PBEsol predicts that PdRb2S2 in Immm, No. 71 has an average volume per atom of 25.6 Å³ per atom. LDA predicts that Al2SrC2 in P-3m1, No. 164 has a calculated VBM–CBM gap of 0.39 eV. PBEsol+DMFT gives HfZrTi2As2 in I4mm a largest screened d-shell local moment in the paramagnetic phase of 0.197 μB, a highest instantaneous on-site magnetic moment of the d electrons of 1.642 μB and a quasiparticle mass enhancement factor m*/mb of 1.191. SCAN+rVV10 predicts that PrHI2 in P6_3/mmc, No. 194 has a largest atomic spin magnetic moment of 1.988 μB.